Task: estimate the DFT-r2SCAN result for CuMg(SeO4)2 (P21/c).
Answer: V/N 12.6 A^3/atom

Q: What does DFT-r2SCAN give for Gd2HfS5 (Pnma)?
A: The V/N is 20.6 A^3/atom.

Task: estimate the DFT-r2SCAN result for CaNi6Ge4 (P-6m2).
Answer: V/N 13.5 A^3/atom

Task: estimate the DFT-r2SCAN result for Ba2CuSbO6 (I4/mmm).
Answer: V/N 13.6 A^3/atom

Task: estimate the DFT-r2SCAN result for TlPaNpO6 (Imma).
Answer: V/N 19.6 A^3/atom

Q: What does DFT-r2SCAN give for TaNbGaC (P-3m1)?
A: The V/N is 14.3 A^3/atom.

Task: estimate the r2SCAN+rVV10 result for La4AsS2 (Cmcm).
Answer: V/N 28.0 A^3/atom

Q: What does DFT-r2SCAN give for Fe2HfSb (P63/mmc)?
A: The V/N is 16.3 A^3/atom.

Q: What does DFT-r2SCAN give for CsTlTeF6 (P3)?
A: The V/N is 18.9 A^3/atom.

Task: estimate the r2SCAN+rVV10 result for Tl2PbNpS4 (P2/m).
Answer: V/N 27.2 A^3/atom

Q: What does DFT-r2SCAN give for MgRhZn2 (I4/mmm)?
A: The V/N is 14.2 A^3/atom.

Q: What does DFT-r2SCAN give for Ca6PtZn5 (Cmmm)?
A: The V/N is 23.6 A^3/atom.